crystal, space group, system, theory, result
U2Cu2As3O, P4/nmm, "La substituting for U (12-fold site), 25% La", HLE17, N(E) within ~0.4 eV of EF 0.489 states/eV per atom; spin polarisation of the electronic states near the Fermi level 51.89 %; net spin magnetisation per cell 7.092 μB; maximum spin magnetic moment on a single atom 2.706 μB
titanium aluminum carbide 312 MAX phase, -, "Cl(C) center, 1 in every 16 substituted", HSE06, N(E) within ~0.4 eV of EF 0.268 states/eV per atom
Ga₄Ag₆Ca, #187, "Ge(Ga) center (9-fold site), 1 in every 12 substituted", LDA, N(E) within ~0.4 eV of EF 0.353 states/eV per atom
Al₂IrRu₃Ti₂, #123, "Mo(Ru) center (next to 4 Al and 4 Ti), 1 in every 12 substituted", HSE06, N(E) within ~0.4 eV of EF 0.349 states/eV per atom
Ca2Pd3Al4Ge, P-4m2, -, r²SCAN+rVV10+SOC, N(E) within ~0.4 eV of EF 0.431 states/eV per atom
Al₆Te₅Se₃, #6, -, LDA, N(E) within ~0.4 eV of EF 0.195 states/eV per atom
copper germanium sulfide, #44, "Pb(Ge) center, 1 in every 5 substituted", r²SCAN+SOC, N(E) within ~0.4 eV of EF 0.275 states/eV per atom
famatinite Cu3SbS4, I-42m, "Pd substituting for Sb, 1 in 4", r2SCAN, N(E) within ~0.4 eV of EF 0.352 states/eV per atom
Sc₆Si₂Te₃Se, #2, "Se(Te)⁰ center (site 1 of 2), calculated in a cell of 36 atoms", OFR2, N(E) within ~0.4 eV of EF 0.382 states/eV per atom
Ba2PdAg3Sb4, P-4m2, "Cu substituting for Ag (4-fold site), 1 in 12", rev-vdW-DF2, N(E) within ~0.4 eV of EF 0.412 states/eV per atom
CoSc₆Te₂, #189, "Te(Sc)⁰ center (13-fold site), calculated in a cell of 27 atoms", PBEsol, N(E) within ~0.4 eV of EF 1.023 states/eV per atom
PtCaGe, #44, "Al(Pt) center, 1 in every 8 substituted", PBEsol, N(E) within ~0.4 eV of EF 0.316 states/eV per atom